Computed values

Calculations on C substituting for S (site 3 of 3) in hexagonal Ga2S3 [P61] (1 in 18) with GGA-PBEsol yield a net spin moment of the cell of 2 μB and a largest spin moment on one atom of 1.037 μB. Calculations on a (10-11) film of AlP$_{3}$ (roughly 10 Å in thickness, outermost Al sites occupied by Ga) with GGA-PBEsol yield a density of states within about 0.2 eV of the Fermi level of 0.076 states/eV per atom. Calculations on the neutral In vacancy in cubic InOsBa$_{2}$O$_{6}$ [No. 225] (40-site supercell) with GAM (remark: not the ground state; doubtful: the moment doesn't fit the electron count, so bands are partly filled on this k-mesh) yield a net spin moment of the cell of 6.011 μB and a largest spin moment on one atom of 1.251 μB. Calculations on the (11-20) surface of InScO3 [R3m] (3.4 Å film) with HSE yield a theoretical smallest direct gap of 3.570 eV. Calculations on P-site C in tetragonal Pd$_{5}$CrP [No. 123] (substituted fraction x = 1/4) with GGA-PBEsol yield a lattice constant a of 3.842 Å, a lattice constant c of 6.712 Å, a mean distance from the doped site to its 8 nearest neighbours of 2.312 Å and a change in volume per atom of -2.084 %. With DFT-LDA, we obtain for the (100) surface of Ti2Ta2Zn [Fmmm] (6.9 Å film) (remark: doubtful: it includes the strain energy of another functional's geometry) a surface energy of 2.60 J/m². With DFT-LDA, we obtain for orthorhombic ordered SnS$_{0.5}$Se$_{0.5}$ [No. 26] (remark: doubtful: it includes the strain energy of another functional's geometry) a formation energy of -0.47 eV per atom. With DFT-LDA, we obtain for monoclinic TaLaSrBaO$_{6}$ [No. 8] (remark: doubtful: it includes the strain energy of another functional's geometry) a formation energy of -3.41 eV per atom. Calculations on a sheet of monoclinic NbZrSe$_{4}$ [No. 10] (thickness 1 layer) with rVV10 yield a theoretical band gap of 0.00 eV. With GGA-PBEsol, we obtain for tetragonal Cu$_{5}$Ag(110) [No. 123] (thickness t = 3.7 Å) a surface energy of 1.60 J/m². Calculations on S-site Sn (next to 2 Cu and 2 Ge) in orthorhombic copper germanium sulfide [No. 44] (substituted fraction x = 1/15) with GGA-PBEsol (remark: doubtful: the average over energy may be far from the value at the Fermi level itself, and can even change the other way) yield a density of states within about 0.4 eV of the Fermi level of 0.185 states/eV per atom. With AM05, we obtain for the neutral S vacancy in orthorhombic ordered MgS$_{0.25}$Te$_{0.75}$ [No. 25] (32-site supercell) a theoretical widest gap near the Fermi level of 1.478 eV and a theoretical gap between filled and empty levels of 1.478 eV. Calculations on trigonal Al$_{2}$Ga$_{2}$P$_{3}$As(11$\bar{2}$0) [No. 156] (thickness t = 3.9 Å) with r²SCAN yield an electron affinity of 3.70 eV. With GGA-PBEsol, we obtain for a neutral O interstitial in NiCu3 [C2/m] (32-atom cell) (remark: doubtful: the average over energy may be far from the value at the Fermi level itself, and can even change the other way) a density of states within about 0.4 eV of the Fermi level of 0.514 states/eV per atom. Calculations on Al substituting for Sn (site 2 of 3) in AuCu2Sn3 [P-3m1] (1 in 18) with HSE yield a substitution energy of -0.16 eV. With PET-MAD-S 1.6 (machine-learned potential), we obtain for Ba2Rh [P-3m1] (remark: without LO-TO splitting) a highest zone-center phonon frequency of 109 cm⁻¹.